When the Ti→Co substitution at the coincident-site-lattice interface of C54 TiSi2(001) and TaN(0001) (WC type, Ta-terminated) (one solute in every 1.38 nm², 7:19 surface cells coincident, 4.2° twist, TaN lattice strained by -1.2% and -1.8%, axes ordered from a (shortest) to c (longest)) is calculated with DFT-PBEsol (remark: the same calculation in r2SCAN missed its lab check; an idealized interface, with no sites tried inside the TaN; may depend strongly on the coverage; the fracture surfaces are metastable; the conductor would break within itself first), the Rice-Wang change in the work of separation per solute atom (negative if embrittling) (solute on the TaN fracture surface) is 1.28 eV.
When Ge→Al substitution (Ge in place of Al) at the Σ3 (111)[1-10] symmetric tilt GB in CsCl-structure NiAl (0.57 nm² per solute atom) is calculated with RPBE (remark: not checked against measurements; the fracture surfaces are metastable), the Rice-Wang change in the work of separation per solute atom (negative if embrittling) (solute left where the cleavage finds it) is -0.75 eV.
When substitutional Mo on Ni sites at the Σ11 (113)[1-10] symmetric tilt grain boundary of fluorite-type NiSi2 (0.72 nm² per solute atom) is calculated with RPBE (remark: not checked against measurements; the cut leaves faces that lie above the crystal's plain ones), the Rice-Wang change in the work of separation per solute atom (negative if embrittling) (solute left where the cleavage finds it) is 1.05 eV.
When Mg substituting for Al at the Σ5 (310)[001] symmetric tilt grain boundary in CsCl-type RhAl (one solute atom per 0.84 nm²) is calculated with DFT-PBEsol (remark: not checked against measurements), the Rice-Wang change in the work of separation per solute atom (negative if embrittling) (solute at its most stable site on either fracture surface) is -0.24 eV.
We ran DFT-r2SCAN on the P-for-Al substitution at the coincidence-type interphase boundary between (110)-oriented RuAl and (0001)-oriented Ti (1 solute per 1.26 nm², 10:18 surface unit cell match, twist angle 5.3°, Ti strain -2.2% and -4.2%) (remark: this method missed its lab check; an idealized interface, with no sites tried inside the Ti; the conductor would break within itself first) and found that its Rice-Wang change in the work of separation per solute atom (negative if embrittling) (solute on the RuAl fracture surface) is -0.49 eV and its change in the work of separation per area (solute on the RuAl fracture surface) is -0.06 J/m².
When interstitial H at the coincidence interface of B20 CoSi(001) with Ti-terminated TiN(111) (one solute per 1.15 nm² of interface, lattice-matched at 6:15 surface cells with a 0° twist, mismatch strain of 1.5% and -2.4% taken up by TiN) is calculated with DFT-r2SCAN (remark: this method missed its lab check; an idealized interface, with no sites tried inside the TiN; r2SCAN probably overstates its magnetism; the host has moments that may be an artifact; the interface was relaxed in a higher electronic state; the conductor would break within itself first), the Rice-Wang change in the work of separation per solute atom (negative if embrittling) (solute on the TiN fracture surface) is -1.03 eV and the change in the work of separation per area (solute on the TiN fracture surface) is -0.14 J/m².
We ran DFT-PBEsol on Al replacing Si at the NiSi2(111)/TiN(111) coincidence interface (Si-terminated NiSi2, N-terminated TiN) (one solute per 0.88 nm² of interface, lattice-matched at 7:12 surface cells with a 10.9° twist, mismatch strain of -2.8% and -2.8% taken up by TiN) (remark: the same calculation in r2SCAN missed its lab check; an idealized interface, with no sites tried inside the TiN; the conductor would break within itself first; the fracture surfaces are metastable) and found that its Rice-Wang change in the work of separation per solute atom (negative if embrittling) (solute on the NiSi2 fracture surface) is -0.05 eV.
We ran DFT-r2SCAN on interstitial F at the Σ11 (113)[1-10] symmetric tilt grain boundary in fluorite CoSi2 (one solute atom per 0.94 nm²) (remark: not checked against measurements; it's nearly two separate defects in one place; on the faces it's nearly two separate defects; the host has moments that may be an artifact; the fracture surfaces are metastable) and found that its Rice-Wang change in the work of separation per solute atom (negative if embrittling) (solute left where the cleavage finds it) is -1.26 eV, its change in the work of separation per area (solute left where the cleavage finds it) is -0.22 J/m² and its free-surface segregation energy from its most stable form, which pushes one Co off its site into an interstice, in bulk CoSi2 (negative if bound) (solute left where the cleavage finds it) is -3.02 eV.
When Ru substituting for Sc at the Σ3 (112)[1-10] symmetric tilt grain boundary in L1_2 Al3Sc (1.64 nm² per solute atom) is calculated with RPBE (remark: not checked against measurements; the cut leaves faces that lie above the crystal's plain ones), the Rice-Wang change in the work of separation per solute atom (negative if embrittling) (solute at its most stable site on either fracture surface) is -0.42 eV.
When Co segregated to the coincidence interface between Mo(110) and TiN(001) (one solute per 0.84 nm² of interface, lattice-matched at 12:10 surface cells with a 26.2° twist, mismatch strain of -1.9% and -4.1% taken up by TiN) is calculated with DFT-r2SCAN (remark: this method missed its lab check; an idealized interface, with no sites tried inside the TiN; the fracture surfaces are metastable), the Rice-Wang change in the work of separation per solute atom (negative if embrittling) (solute on the Mo fracture surface) is -0.49 eV and the change in the work of separation per area (solute on the Mo fracture surface) is -0.09 J/m².
We ran DFT-r2SCAN on La-doped Σ5 (210)[001] symmetric tilt grain boundary of bcc Mo (0.89 nm² per solute atom) (remark: only its sign was checked against measurements) and found that its Rice-Wang change in the work of separation per solute atom (negative if embrittling) (solute left where the cleavage finds it) is -1.96 eV and its change in the work of separation per area (solute left where the cleavage finds it) is -0.35 J/m².
We ran DFT-r2SCAN on Ag at the coincidence interface of Rh(111) with Ti-terminated TiN(111) (one solute atom per 1.00 nm², matched at 16:13 surface cells, rotated by 13.9°, TiN strained by -0.4% and -0.4%) (remark: this method missed its lab check; an idealized interface, with no sites tried inside the TiN; the conductor would break within itself first) and found that its Rice-Wang change in the work of separation per solute atom (negative if embrittling) (solute on the TiN fracture surface) is -0.89 eV and its change in the work of separation per area (solute on the TiN fracture surface) is -0.14 J/m².
When Cu substituting for Al at the coincidence interface of NiAl(110) with N-terminated wurtzite AlN(000-1) (one solute atom per 0.93 nm², matched at 8:11 surface cells, rotated by 12.4°, AlN strained by 3.7% and -2.7%) is calculated with DFT-PBEsol (remark: the same calculation in r2SCAN missed its lab check; an idealized interface, with no sites tried inside the AlN; the conductor would break within itself first), the Rice-Wang change in the work of separation per solute atom (negative if embrittling) (solute on the NiAl fracture surface) is -0.06 eV.
When Co in place of Si at the coincidence-lattice heterointerface of C54 TiSi2(001) and a graphene bilayer (solute coverage 1 atom/0.59 nm², coincidence of 1:4 surface cells, twist angle 0.1°, in-plane strain in graphene of -2.8% and -3.4%, axes ordered a < b < c) is calculated with RPBE+D4 (remark: the same calculation in r2SCAN missed its lab check; an idealized interface, with no sites tried inside the graphene; the fracture surfaces are metastable), the Rice-Wang change in the work of separation per solute atom (negative if embrittling) (solute on the TiSi2 fracture surface) is 0.15 eV.
We ran RPBE+D4 on Ru at the coincidence interface of Ir(111) with two sheets of graphene (one solute atom per 0.83 nm², matched at 13:16 surface cells, rotated by 13.9°, graphene strained by -0.5% and -0.5%) (remark: the same calculation in r2SCAN missed its lab check; an idealized interface, with no sites tried inside the graphene) and found that its Rice-Wang change in the work of separation per solute atom (negative if embrittling) (solute on the Ir fracture surface) is 0.00 eV.
We ran DFT-PBEsol on tantalum at the coherent interface between Rh(111) and Ru(0001) (1 solute per 0.75 nm², 1:1 surface unit cell match, twist angle 0°, Ru strain -0.6% and -0.6%) (remark: the same calculation in r2SCAN missed its lab check; an idealized interface, with no sites tried inside the Ru; the conductor would break within itself first) and found that its Rice-Wang change in the work of separation per solute atom (negative if embrittling) (solute on the Rh fracture surface) is -0.53 eV.